Calculated properties

Formula; System; Method; Remark; Result
180° domain wall parallel to (10-10) in Ga0.750Sc0.250N (wurtzite, P6_3mc); IDB* zigzag inversion boundary, a single random decoration of 216 lattice sites; r2SCAN+rVV10; -; "mean bond distance around Ga atoms in the domain interior 1.957 Å; mean bond distance around Sc atoms in the domain interior 2.073 Å; mean Ga bond length at the domain wall 1.951 Å; mean Sc bond length at the domain wall 2.077 Å"
180° domain wall parallel to (11-20) in GaN (wurtzite, P6_3mc); armchair domain wall between opposite polarities, +2% biaxial strain transverse to the polar axis; r2SCAN+rVV10; -; "mean bond distance around Ga atoms in the domain interior 1.964 Å; mean Ga bond length at the domain wall 1.960 Å; mean bond length about Ga atoms at the energy maximum along the wall-migration path 1.974 Å"
anatase-type TiO2 with Ti-site co-doping by 4 Ga and 4 Ta per 8 formula units; lowest-energy configuration in the search, zero-stress geometry, symmetry P2/c; r2SCAN+rVV10; not checked against measurements; "mean bond distance around Ga 1.981 Å; effective coordination number of Ga 5.9; mean bond distance around Ta 1.973 Å; effective coordination number of Ta 5.9"
perovskite CaTiO3 with 1 Ga and 1 Nb both substituting for Ti per 8 formula units; lowest in energy of the arrangements tried, cell shape and volume relaxed, space group P1; r2SCAN+rVV10; not checked against measurements; "mean bond distance around Ga 1.984 Å; shortest nearest-neighbour bond length at Ga sites 1.973 Å; effective coordination number of Ga 6; max. Ga displacement from ideal site 0.01 Å; max. O displacement from ideal site 0.50 Å"